DFT results

An O atom (bonded to 1 In, 1 Ga and 2 Zn; 3.20 Å from the defect) at an O vacancy (charge 0; the missing O was bonded to 2 In, 1 Ga and 1 Zn; nearest metals Ga at 1.4 Å, In at 2.0 Å, Zn at 2.5 Å, In at 2.7 Å and Zn at 3.2 Å) in amorphous InGaZnO4 was studied in DFT (r2SCAN) (remark: not checked against measurements; a learned potential made the glass; with the core hole its sign may differ), where its initial-state contribution to the O 1s binding energy shift from the average over O atoms in the defect-free film equals -0.20 eV and its defect-induced initial-state shift in the O 1s binding energy of the same atom equals -0.23 eV.